First-principles data

At the vdW-DF3-opt1 level, Rb4SeTe (R-3m) (-2.4% biaxial strain in the (11-20) plane) shows a strain energy of 3.819 meV/atom and a mean biaxial stress (tension positive) of -0.568 GPa.

According to DFT-PBEsol, Ti3Cd2 (R-3m) has a net magnetization of 0.42 μB/atom.

At the DD-PBE0 level, Na3In2GaO6 (P-31m) (+2% uniaxial strain along [0001], other dimensions held) shows a calculated direct gap Eg,dir of 4.763 eV.

At the EAM (force field) level, Ni2Cu2Al (I4/mmm) shows a volume of 12.7 Å³/atom.

According to rev-vdW-DF2, Sb2S2Se (R-3m) has a C33 of 43.87 GPa, a C44 of 29.04 GPa and a Poisson's ratio (Hill) of 0.238.

At the PET-OMat-S (machine-learned potential) level, SrMgTiPt2 (I-4m2) (remark: without LO-TO splitting) shows an ω_max(Γ) of 306 1/cm.

According to SOGGA11-X, LiSi2P3 (Imm2) (+0.75% shear strain between [001] and [100]) has a calculated band gap Eg of 2.62 eV.

At the r2SCAN+D3(BJ) level, VTiS3Se (P3m1) shows a net magnetization of 0.17 μB/atom.

According to DFT (r2SCAN), Ga2Al2N3P (Cmm2) has a largest P–ligand distance in the first coordination shell of 2.223 Å.

At the LC-ωPBE level, ZrRu2Si (Fm-3m) (-3% uniaxial strain along [001]) shows a calculated direct gap Eg,dir of 4.798 eV.

According to DFT-PBEsol, ZrFeRhGa (F-43m) (at 12 GPa) (remark: without LO-TO splitting) has an ω_max(Γ) of 250 1/cm.

According to hybrid DFT (HSE06), Ag3SbTe3 (R3c) has an electron effective mass of 0.32 m_e.